optB88-vdW on rev-vdW-DF2 geometries gives an ordered monolayer of the sulfonic acid C6H6O3S (R-SO3H → RSO3* + H*, R = phenyl, H* on a surface anion) on bare (10-10) surface of GaN (4.06 molecules/nm², 2 per cell) (remark: not checked against measurements) a reaction energy per molecule (from the uncoated surface and the gas, negative if favourable) of -3.96 eV.

rev-vdW-DF2 gives an ordered monolayer of the carboxylic acid C5H10O2 (R-COOH → RCOO* + H*, R = butyl, H* on a surface anion) on β-Ga₂O₃, clean (010) surface (4.37 molecules/nm², 3 per cell) (remark: not checked against measurements; the uncoated surface has a lower, rebuilt form) a reaction energy per molecule (from the uncoated surface and the gas, negative if favourable) of -2.61 eV and a reaction energy per area (from the uncoated surface and the gas, negative if favourable) of -11.4 eV/nm².